Relaxed structures from a DFT study of these cases:
- the reaction Cu(NH2)* + Cl* + NH3(g) → Cu(NH2)2* + HCl(g) at a top Cu atom (originally bonded to 4 Cl) on CuCl2(001)
- the reaction Cu(NH2)2* → Cu vacancy + Cu(NH2)2(g) at a top Cu atom (originally bonded to 4 Cl) on CuCl2(001)
- the reaction Cu* + 2 Cl* → Cu vacancy + CuCl2(g) at a top Cu atom (originally bonded to 4 Cl) on CuCl2(001)
- the reaction Cu* + 2 Cl* + 2 NH3(g) → Cu vacancy + Cu(NH2)2(g) + 2 HCl(g) at a top Cu atom (originally bonded to 4 Cl) on CuCl2(001)
- the etch reaction CuCl2(s) + 2 NH3(g) → Cu(NH2)2(g) + 2 HCl(g) of bulk CuCl2 (C2/m)
- a top Cu atom (originally bonded to 4 Cl) carrying 1 NH2 (the surface has 1 Cl fewer) on CuCl2(001)
- a top Cu atom (originally bonded to 4 Cl) carrying 2 NH2 (the surface has 2 Cl fewer) on CuCl2(001)

They can include metastable forms and reference structures, such as a clean host or a free molecule. Learned potentials proposed many of the starting structures, and made any amorphous part.

A slab (58 Cl, 30 Cu, 4 H and 2 N atoms, net moment 29.4 μB), relaxed in r2SCAN+rVV10 with the first 30 atoms held:
94
Lattice="13.0369 0 0 -2.5868 12.7777 0 0 0 27.5" pbc="T T F"
Cl 9.778 0.508 6
Cl 6.129 1.36 6
Cl 2.48 2.212 6.001
Cl 11.868 3.064 6
Cl 8.219 3.916 6
Cl 4.57 4.767 6.001
Cl 0.921 5.619 6
Cl 10.309 6.471 6
Cl 6.66 7.323 6.001
Cl 3.011 8.175 6
Cl -0.638 9.027 6
Cl 8.75 9.879 6
Cl 5.101 10.73 6
Cl 1.452 11.582 6
Cl -2.197 12.434 6.001
Cu 4.473 0.582 7.36
Cu 0.824 1.434 7.36
Cu 10.212 2.286 7.36
Cu 6.563 3.138 7.36
Cu 2.914 3.989 7.36
Cu -0.735 4.841 7.36
Cu 8.653 5.693 7.36
Cu 5.004 6.545 7.36
Cu 1.355 7.397 7.36
Cu 10.743 8.249 7.36
Cu 7.094 9.1 7.36
Cu 3.445 9.952 7.36
Cu -0.204 10.804 7.36
Cu 9.184 11.656 7.36
Cu 5.535 12.508 7.36
Cl 12.204 0.652 8.719
Cl 8.554 1.51 8.716
Cl 4.908 2.359 8.719
Cl 1.259 3.211 8.721
Cl 10.643 4.065 8.719
Cl 6.999 4.916 8.718
Cl 3.351 5.768 8.719
Cl -0.303 6.621 8.719
Cl 9.081 7.475 8.726
Cl 5.44 8.328 8.727
Cl 1.787 9.176 8.717
Cl -1.86 10.023 8.719
Cl 7.523 10.875 8.727
Cl 3.877 11.732 8.717
Cl 0.23 12.581 8.719
H 6.822 9.324 11.056
H 8.024 8.341 11.515
Cl 4.866 0.26 11.738
Cl 10.631 1.928 11.738
Cl 1.788 7.056 11.738
Cl 3.82 9.66 11.694
Cl 5.895 12.199 11.694
Cl 1.214 1.076 11.756
Cl 6.957 2.829 11.754
Cl 3.342 3.678 11.755
Cl -0.314 4.496 11.751
Cl 9.066 5.374 11.779
Cl 5.486 6.271 11.752
Cl 11.137 7.905 11.779
Cl 0.176 10.479 11.754
Cl 9.55 11.239 11.752
N 7.287 8.944 11.881
Cu 4.125 11.528 12.951
Cu 12.565 0.261 13.094
Cu 8.982 1.147 13.101
Cu 5.279 2.068 13.091
Cu 1.664 2.879 13.097
Cu 11.089 3.685 13.12
Cu 7.39 4.604 13.116
Cu 3.806 5.491 13.093
Cu 0.157 6.258 13.119
Cu 5.963 8.116 13.07
Cu 2.227 8.827 13.102
Cu -1.477 9.701 13.116
Cu 7.833 10.405 13.072
Cu 0.589 12.274 13.091
Cu 9.656 7.003 13.267
N 6.516 9.572 14.263
Cl 7.303 0.378 14.442
Cl -0.009 2.07 14.442
Cl 2.124 4.678 14.442
Cl 4.259 7.291 14.431
Cl 2.647 10.626 14.442
Cl 8.304 12.237 14.431
Cl 3.641 1.261 14.459
Cl 9.418 2.92 14.465
Cl 5.738 3.824 14.476
Cl 11.508 5.49 14.478
Cl 7.893 6.325 14.533
Cl 0.574 8.049 14.464
Cl 9.973 8.867 14.533
Cl -1.042 11.476 14.474
H 5.777 10.177 14.621
H 6.982 9.192 15.085

A slab (58 Cl, 30 Cu, 4 H and 2 N atoms, net moment 30 μB), relaxed in r2SCAN+rVV10 with the first 30 atoms held:
94
Lattice="13.0369 0 0 -2.5868 12.7777 0 0 0 27.5" pbc="T T F"
Cl 9.778 0.508 6
Cl 6.129 1.36 6
Cl 2.48 2.212 6.001
Cl 11.868 3.064 6
Cl 8.219 3.916 6
Cl 4.57 4.767 6.001
Cl 0.921 5.619 6
Cl 10.309 6.471 6
Cl 6.66 7.323 6.001
Cl 3.011 8.175 6
Cl -0.638 9.027 6
Cl 8.75 9.879 6
Cl 5.101 10.73 6
Cl 1.452 11.582 6
Cl -2.197 12.434 6.001
Cu 4.473 0.582 7.36
Cu 0.824 1.434 7.36
Cu 10.212 2.286 7.36
Cu 6.563 3.138 7.36
Cu 2.914 3.989 7.36
Cu -0.735 4.841 7.36
Cu 8.653 5.693 7.36
Cu 5.004 6.545 7.36
Cu 1.355 7.397 7.36
Cu 10.743 8.249 7.36
Cu 7.094 9.1 7.36
Cu 3.445 9.952 7.36
Cu -0.204 10.804 7.36
Cu 9.184 11.656 7.36
Cu 5.535 12.508 7.36
Cl 12.2 0.652 8.715
Cl 8.561 1.496 8.725
Cl 4.912 2.357 8.716
Cl 1.253 3.214 8.712
Cl 10.641 4.064 8.716
Cl 6.997 4.918 8.711
Cl 3.345 5.773 8.705
Cl -0.31 6.627 8.708
Cl 9.072 7.485 8.717
Cl 5.446 8.322 8.735
Cl 1.806 9.17 8.73
Cl -1.862 10.029 8.714
Cl 7.517 10.875 8.726
Cl 3.9 11.707 8.745
Cl 0.236 12.579 8.717
H 3.831 8.78 11.013
H 6.765 9.611 11.079
Cl 5.433 6.161 11.622
Cl 1.791 7.05 11.628
Cl 1.156 1.084 11.708
Cl 3.289 3.635 11.673
Cl -0.359 4.545 11.711
Cl 9.044 5.454 11.713
Cl 11.14 7.978 11.708
H 7.697 8.445 11.693
H 4.061 10.216 11.738
Cl 0.254 10.509 11.725
Cl 9.489 11.279 11.738
Cl 4.891 0.311 11.752
Cl 10.536 1.988 11.833
Cl 6.987 2.861 11.758
N 3.94 9.221 11.925
N 7.024 9.165 11.958
Cl 5.811 12.23 12.112
Cu 5.497 8.344 12.847
Cu 1.634 2.869 13.047
Cu 7.264 4.775 12.98
Cu 3.753 5.44 12.993
Cu 0.172 6.338 13.042
Cu 2.407 8.825 13.036
Cu 12.553 0.297 13.08
Cu 5.284 2.104 13.087
Cu 11.078 3.796 13.129
Cu -1.414 9.733 13.079
Cu 7.764 10.544 13.127
Cu 0.683 12.276 13.103
Cu 9.605 7.117 13.16
Cu 8.859 1.384 13.263
Cu 4.735 11.519 14.04
Cl 7.738 6.565 14.321
Cl 0.627 8.146 14.341
Cl 3.618 1.319 14.439
Cl -0.031 2.114 14.416
Cl 5.676 3.943 14.398
Cl 2.061 4.688 14.361
Cl 11.505 5.644 14.416
Cl 4.176 7.203 14.365
Cl 9.934 8.966 14.428
Cl -0.983 11.494 14.443
Cl 9.435 3.151 14.543
Cl 2.718 10.662 14.454
Cl 8.391 12.277 14.501
Cl 6.125 9.903 14.721
Cl 7.2 0.852 14.758

A slab (58 Cl, 30 Cu, 4 H and 2 N atoms, net moment 2 μB), relaxed in r2SCAN+rVV10 with the first 30 atoms held:
94
Lattice="13.0369 0 0 -2.5868 12.7777 0 0 0 27.5" pbc="T T F"
Cl 9.778 0.508 6
Cl 6.129 1.36 6
Cl 2.48 2.212 6.001
Cl 11.868 3.064 6
Cl 8.219 3.916 6
Cl 4.57 4.767 6.001
Cl 0.921 5.619 6
Cl 10.309 6.471 6
Cl 6.66 7.323 6.001
Cl 3.011 8.175 6
Cl -0.638 9.027 6
Cl 8.75 9.879 6
Cl 5.101 10.73 6
Cl 1.452 11.582 6
Cl -2.197 12.434 6.001
Cu 4.473 0.582 7.36
Cu 0.824 1.434 7.36
Cu 10.212 2.286 7.36
Cu 6.563 3.138 7.36
Cu 2.914 3.989 7.36
Cu -0.735 4.841 7.36
Cu 8.653 5.693 7.36
Cu 5.004 6.545 7.36
Cu 1.355 7.397 7.36
Cu 10.743 8.249 7.36
Cu 7.094 9.1 7.36
Cu 3.445 9.952 7.36
Cu -0.204 10.804 7.36
Cu 9.184 11.656 7.36
Cu 5.535 12.508 7.36
Cl 12.205 0.656 8.718
Cl 8.555 1.505 8.716
Cl 4.905 2.355 8.72
Cl 1.26 3.206 8.722
Cl 10.648 4.061 8.72
Cl 6.997 4.919 8.716
Cl 3.353 5.768 8.717
Cl -0.3 6.614 8.718
Cl 9.089 7.47 8.71
Cl 5.435 8.321 8.724
Cl 1.809 9.17 8.734
Cl -1.858 10.026 8.714
Cl 7.523 10.881 8.712
Cl 3.889 11.714 8.735
Cl 0.234 12.583 8.718
H 3.861 8.538 11.005
Cl 1.822 6.953 11.649
Cl 7.672 8.624 11.596
Cl 4.921 0.227 11.682
Cl -0.271 4.452 11.741
Cl 9.112 5.309 11.741
Cl 11.215 7.87 11.711
H 4.002 9.995 11.688
Cl 0.191 10.482 11.673
Cl 9.56 11.292 11.739
Cl 1.246 1.041 11.769
Cl 10.644 1.931 11.804
Cl 6.992 2.805 11.763
Cl 3.38 3.584 11.799
Cl 5.42 6.164 11.756
Cl 5.864 12.22 11.813
N 3.989 8.997 11.908
Cu 5.68 8.231 12.801
Cu 9.489 7.154 13.028
Cu 2.467 8.631 13.006
Cu -1.428 9.663 13.049
Cu 7.828 10.439 12.99
Cu 0.612 12.24 13.036
Cu 12.593 0.259 13.118
Cu 5.278 2.084 13.056
Cu 1.67 2.826 13.132
Cu 11.11 3.737 13.123
Cu 7.413 4.601 13.092
Cu 0.189 6.253 13.069
Cu 4.026 12.083 13.103
Cu 3.842 5.37 13.194
Cu 9.078 1.135 13.268
N 6.369 9.623 13.975
Cl 2.801 10.556 14.144
Cl 0.719 8.066 14.348
H 5.672 10.288 14.305
Cl 3.723 1.168 14.448
Cl 7.899 6.355 14.444
Cl 9.992 8.87 14.433
Cl -0.975 11.412 14.439
Cl 8.318 12.212 14.444
Cl 0.025 2.009 14.494
Cl 9.502 2.997 14.527
Cl 5.792 3.787 14.483
Cl 2.129 4.594 14.489
Cl 11.597 5.514 14.458
Cl 4.25 7.116 14.563
Cl 7.499 0.487 14.772
H 6.729 9.156 14.807

A molecule (1 Cu, 4 H and 2 N atoms, net moment 1 μB), relaxed in r2SCAN+rVV10:
7
pbc="F F F"
Cu 0 -0.001 0
N -0.422 -0.248 1.685
H 0.002 -0.928 2.301
H -1.122 0.271 2.196
N 0.419 0.246 -1.686
H 1.124 -0.269 -2.195
H 0 0.929 -2.3
